CaSn2Pb2S5 (calcium tin lead sulfide) in Imm2 by HSE06 (remark: doubtful: the cell and its end members may not have kept one structure) -> formation energy referenced to the Immm phases of CaPb4S5 and CaSn4S5 1.744 meV per atom